Calculated properties

1. layer of adsorbed NO on silicon-terminated CoSi2 (111), surface cell area 1.12 nm²: rev-vdW-DF2 Φ at 0.9 adsorbates per nm² 5.26 eV, average net Bader charge on each adsorbate at 0.9 nm^-2 -1.57 e
2. molybdenum disilicide (I4/mmm, no. 139), free-standing (110) nanofilm (thickness 1.13 nm), 5-layer slab: r²SCAN (remark: this method missed its lab check on elements' work functions) workfunction ϕ 4.11 eV